Compound & Space group & Case & Functional & Remark & Result \\
\hline
NbS & P-3m1 & B substituting for S, 1 in 18 & r2SCAN+rVV10 & - & DOS near EF (about ±0.4 eV) 0.578 states/eV per atom \\
ScOI & - & bromine atom occupying an iodine lattice site (Br(I)) (2-fold site) in a sheet, 12.5% Br-doped & optB88-vdW & doubtful & electron affinity (EA) 4.13 eV \\
HfAsO4F & C2/m & neutral vacant arsenic site (Va(As)), relative to the pure elements, supercell of 28 atoms & WC & doubtful: it includes the strain energy of another functional's geometry & formation enthalpy 7.78 eV \\
Sr2Ni4Ga3Sn & C222 & zinc atom occupying a nickel lattice site (Zn(Ni)) (site 2 of 3), 1/12 substitution & r2SCAN+rVV10 & - & energy of substitution 0.18 eV \\